{"formula": "TiHfCSi", "sg": "R3m", "case": "under an applied pressure of 6 GPa", "xc": "rev-vdW-DF2", "density of states within about 0.2 eV of the Fermi energy [states/eV per atom]": 0.378, "avg. Fermi velocity v_F [10⁵ m/s]": 5.025}